Q: What does r²SCAN, averaged at 300 K give for TlHF2 (I4/mcm)?
A: The avg. m_h* is 1.14 m0.